electron-induced ion-pair dissociation of gaseous Mo(CO)4(NH3) into CO⁺ and Mo(CO)3(NH3)⁻ by ωB97M-V//ωB97X-D3(BJ) (remark: not checked against measurements) => 0 K thermochemical limit for the reaction 15.06 eV
Al/Nb-terminated A15 Nb3Al(100) with a flat, clean surface, primitive surface cell by r²SCAN + Boltzmann transport (remark: this method missed its lab check on pure metals) => fraction of drift momentum lost in surface scattering, 1 - p (0 if specular) 0.391, Δρ·d per surface, thick-film limit, averaged over current directions 4.61 μΩ cm nm, surface-induced resistivity increment times thickness, Δρs·d, per surface (thick film, transport along the lower-resistivity of two orthogonal surface axes) 4.50 μΩ cm nm, Δρ·d per surface (thick-film limit, current along the higher-resistivity of two orthogonal in-plane axes) 4.73 μΩ cm nm, fraction of drift momentum lost in electron scattering, 1 - p, before relaxation (0 if specular) 0.426, (ρ − ρ_bulk)·d per surface of a thick film in the fully diffuse limit 11.79 μΩ cm nm
reaction Co(tmeda)Cl2* → CoCl2* + tmeda* on Co(0001), tmeda: tetramethylethylenediamine by harmonic transition-state theory on rev-vdW-DF2 (remark: this method missed its lab check on barriers; a bond is so stretched that an adsorbate may be little more than its pieces; a lower path, on which other bonds change too, may exist; the barrier may be far too high, as the path may not begin at the reactant's lowest pose; it probably has a faster way to split; only an estimate, as no saddle converged) => 200 °C forward rate constant, log10(k/s⁻¹) -5.9, 300 °C forward rate constant, log10(k/s⁻¹) -2.7, 400 °C forward rate constant, log10(k/s⁻¹) -0.5
Co1 Si2, open ledge with line direction [11-2] on the (111)-oriented surface, fluorite structure, unreconstructed, terraces terminated by a complete Si-Co-Si trilayer, single-layer step, from vicinal (132) with terrace width 7.5 Å, third most stable edge termination in PBEsol at mid-range chemical potentials, lowest-coordinated atom 4-fold Co, Si deficit of 1 per period relative to bulk plus terraces by RPBE on rescaled PBEsol geometries (remark: the same calculation in r2SCAN+rVV10 missed its lab check) => step formation energy per period at chemical potentials midway between the elemental limits 1688 meV, step formation energy β per unit length (chemical potentials halfway between the elemental limits) 255.9 meV/Å, formation energy per step period at the chemical potential of elemental cobalt 1370 meV, formation energy per step period at the chemical potential of elemental silicon 2005 meV
hydroxylated rutile SnO2(110), with 4.7 terminal OH and 4.7 bridging OH per nm², after adsorbing 3.1 HF per nm², 1.29 nm² cell by r²SCAN+rVV10 (remark: sensitive to the slab's thickness) => mean Bader charge of lifted surface O bonded to 1 H from the added atoms, before modification -1.24 e, mean Bader charge of lifted surface O bonded to 1 H from the added atoms, after modification -1.22 e
a-SiO2 (4.1 OH/nm²), reaction O-H* + HfCp2Cl2 → O-Hf(C5H5)2Cl* + HCl (HfCp2Cl2 = dichlorobis(cyclopentadienyl)hafnium), 1.45 nm² supercell, gas pressure 10 Pa by transition-state theory on r²SCAN+rVV10 (remark: this method missed its lab check on sticking probabilities; a lower path may exist; one patch of a glass that a learned potential made; the adsorbed and transition states count from slightly different forms of the surface; the slab has a lower form) => log10 of the net turnover frequency in s⁻¹ at 150 °C, neglecting competing reactions 1.7, log10 of the net turnover frequency in s⁻¹ at 250 °C, neglecting competing reactions 1.1, log10 of the net turnover frequency in s⁻¹ at 350 °C, neglecting competing reactions 0.4, log10 of the net turnover frequency in s⁻¹ at 450 °C, neglecting competing reactions -0.1
an isolated pair of neutral Ar and In atoms, lowest electronic state found, head-on collision, by centre-of-mass energy by scalar-relativistic Hartree-Fock (remark: not checked against measurements) => distance of closest approach at 1 eV 2.523 Å, distance of closest approach at 3 eV 2.134 Å, distance of closest approach at 10 eV 1.754 Å, distance of closest approach at 30 eV 1.437 Å, distance of closest approach at 100 eV 1.098 Å, distance of closest approach at 300 eV 0.827 Å
alpha-Si3N4, S at the N position (S_N), Wyckoff 6c, CN = 3 (Si), d_avg = 1.73 Å, μi = μi(elemental phase) by rev-vdW-DF2 with HSE06 band edges (remark: not converged with the cell's size; not checked against measurements) => formation energy ΔEf with the Fermi level at the center of the bandgap 4.13 eV, defect charge state q (EF at midgap) 1 e
cubic Al (Fm-3m, cubic), interstitial N paired with Mn substituting for Al, 108 atoms in the defect-free supercell by PBEsol on rescaled r²SCAN geometries (remark: not checked against measurements; takes r2SCAN's k-mesh correction, which is too large for this functional; may not be converged with the k-mesh; only an order of magnitude, with no vibrational entropy) => common logarithm of the equilibrium pair formation constant at 100 °C (pairs over the product of unbound solutes, each normalised per host atom, at infinite dilution) 2.2, common logarithm of the equilibrium pair formation constant at 400 °C (pairs over the product of unbound solutes, each normalised per host atom, at infinite dilution) 1.7
dissociative attachment process e + PdBr2 → Br + PdBr⁻ in the gas phase by ωB97M-V//ωB97X-D3(BJ) (remark: not checked against measurements) => 0 K thermochemical limit for the reaction -0.50 eV
hydroxylated (-111) face of monoclinic-phase HfO2 bearing 2.3 terminal and 2.3 bridging OH groups per square nanometer, C atom (bonded to 3 H and Si; one of 3 alike) of intact adsorbed trimethyl(pyrrolidino)silane, coverage 0.76 × 10¹⁴ cm⁻² by r²SCAN+rVV10 => d_C-H 1.09 Å, d_C-Si 1.87 Å, height z (z = 0 at the top heavy atom of the adsorbate-free surface) 1.4 Å
monoclinic ZrO2 of space group P21/c doped with Nb at a 6.25% cation-site fraction and N at a 3.12% anion-site fraction, 0 GPa, Zr30Nb2O62N2 quasirandom supercell, single configuration by LDA (remark: not checked against measurements) => theoretical band gap Eg (counting any defect levels) 3.06 eV
gaseous SnMe2Br, name: bromodimethyltin by ωB97M-V without VV10//ωB97X-D3(BJ) => permanent electric dipole moment 3.10 D
cyclo-C(CH2CH3)CH2CH2CH2CH2CH adsorbed on Ru(10-11) by optB88-vdW//rev-vdW-DF2 (remark: the same calculation in rev-vdW-DF2 missed its lab check on binding energies) => Gibbs adsorption energy within the harmonic approximation at 200 °C and 10 Pa -0.24 eV, Gibbs adsorption energy within the harmonic approximation at 300 °C and 10 Pa 0.04 eV, Gibbs adsorption energy within the harmonic approximation at 400 °C and 10 Pa 0.32 eV
cubic As1 Ga1 (F-43m, cubic), V_As defect at the 90° Shockley partial with Ga core, Burgers vector 1/6⟨112⟩, line along ⟨110⟩, glide plane (111), core structure: glide set, with the double-period reconstruction, one defect per 16.0 Å of line by r²SCAN (remark: not checked against measurements) => bulk defect level (+1/-1) above Ev 0.57 eV, bulk defect level (-1/-3) above Ev 0.81 eV
gaseous ScCl3(NCMe)⁺, doublet, cation of: (acetonitrile)trichloroscandium by ωB97X-D3(BJ) => zero point energy (ZPE) 1.385 eV